Computed values

amorphous In-Ga-O with In:Ga = 1:1, Ga atom (bonded to 4 O; 3.19 Å from the defect) at an O vacancy with one H 2.5 Å away (charge -1; as H on metal; the missing O was bonded to 3 In; the metals nearest to the vacant site are In at 1.6 Å, In at 1.9 Å, In at 2.2 Å, Ga at 3.2 Å and In at 3.5 Å)
functional: r²SCAN
remark: not checked against measurements; a learned potential made the glass; metals trap two of the electrons, and in HSE06 such forms are almost never as stable as charge +1; without the cell's charged background, about 0.2 eV higher per unit of positive charge; with the core hole its sign may differ
Ga 1s binding energy shift in the initial-state approximation, relative to the Ga mean in the pristine film: 0.24 eV
Ga 1s binding energy shift without final-state effects, relative to the same atom in the absence of the defect: -0.01 eV

amorphous In-Ga oxide (In:Ga = 1:5), Ga atom (bonded to 4 O; 3.93 Å from the defect) at an O vacancy holding one H (charge +1; as H on metal; the missing O was bonded to 3 Ga; nearest metals Ga at 2.0 Å, Ga at 2.1 Å, Ga at 2.2 Å, In at 3.5 Å and In at 3.7 Å)
functional: r²SCAN
remark: not checked against measurements; a learned potential made the glass; without the cell's charged background, about 0.2 eV higher per unit of positive charge; with the core hole its sign may differ
Ga 1s binding energy shift in the initial-state approximation, relative to the Ga mean in the pristine film: 0.28 eV
Ga 1s binding energy shift without final-state effects, relative to the same atom in the absence of the defect: -0.01 eV

amorphous In-Ga-Zn-O (In:Ga:Zn = 1:4:1), Ga atom (bonded to 4 O; to 5 O without the defect; 2.38 Å from the defect) at an O vacancy (charge +2; the missing O was bonded to 2 Ga and 1 Zn; nearest metals Ga at 1.6 Å, Ga at 2.4 Å, Zn at 2.7 Å, Ga at 3.0 Å and Ga at 3.5 Å)
functional: r²SCAN
remark: not checked against measurements; a learned potential made the glass; includes a lasting rearrangement of the glass; without the cell's charged background, about 0.2 eV higher per unit of positive charge; with the core hole its sign may differ
Ga 1s binding energy shift in the initial-state approximation, relative to the Ga mean in the pristine film: 0.25 eV
Ga 1s binding energy shift without final-state effects, relative to the same atom in the absence of the defect: 0.22 eV

amorphous In-Ga-Zn-O (In:Ga:Zn = 2:3:1), Ga atom (bonded to 4 O; 2.45 Å from the defect) at interstitial H (charge -1; as a hydroxyl; nearest metals Ga at 2.4 Å, Ga at 2.5 Å, In at 2.6 Å, Ga at 2.8 Å and In at 3.2 Å)
functional: r²SCAN
remark: not checked against measurements; a learned potential made the glass; the structure isn't a minimum in HSE06; metals trap two of the electrons, and in HSE06 such forms are almost never as stable as charge +1; without the cell's charged background, about 0.2 eV higher per unit of positive charge; with the core hole its sign may differ
Ga 1s binding energy shift in the initial-state approximation, relative to the Ga mean in the pristine film: 0.29 eV
Ga 1s binding energy shift without final-state effects, relative to the same atom in the absence of the defect: 0.43 eV